DFT results

Q: What does MACE-MPA-0+D3(BJ) (machine-learned potential) give for Li replacing Zn in BeZnO2 [P3m1] (1 in 9)?
A: The substitutional energy is -0.91 eV.

In experiments on SnS (Pnma), the electron affinity is 3.65 eV (single crystal, 300 K, XPS and IPES).
Task: estimate the rev-vdW-DF2 result for a freestanding sheet of α-SnS [Pnma] (5 layers).
Answer: electron affinity 3.71 eV

Task: estimate the RPBE result for the ordered Hg0.8Zn0.2Se (11-20) surface [R3m] (4.3 Å film).
Answer: theoretical band-gap energy 1.80 eV

Q: What does MACE-MPA-0 (machine-learned potential) give for a neutral O vacancy defect (site 3 of 4) in Mg5ZnO6 [P2/m] (24-atom cell, from the pure elements)?
A: The energy of formation is 5.98 eV.